First-principles data

At the harmonic transition-state theory on rev-vdW-DF2 level, CH4* → CH3* + H* on Mo(321) already carrying 5.4 × 10¹⁴ C adatoms/cm² (1.11 nm² cell) (remark: this method missed its lab check on clean surfaces' barriers; the surface itself rearranges; the layer rearranges into a lower form than its reference; the layer has a lower arrangement that the search missed; counts from the reactant's rearranged layer) shows a log10 of the forward rate constant in s⁻¹ (200 °C) of 9.4, a log10 of the forward rate constant in s⁻¹ (300 °C) of 10.0, a log10 of the forward rate constant in s⁻¹ (400 °C) of 10.4 and a log10 of the backward rate constant in s⁻¹ (300 °C, per site at unit coverages) of -0.7. At the harmonic transition-state theory on RPBE//rev-vdW-DF2 level, the fragmentation of the Si(CH3)3(OC(CF3)(CHC(CF3)(O))) adsorbate into surface-bound Si(CH3)2(OC(CF3)(CHC(CF3)(O))) and CH3 species on the ruthenium (0001) surface (remark: the reactant is unbound in this method, so this means little) shows a log10 of the forward rate constant in s⁻¹ (200 °C) of 1.1, a log10 of the forward rate constant in s⁻¹ (300 °C) of 3.0 and a log10 of the forward rate constant in s⁻¹ (400 °C) of 4.4.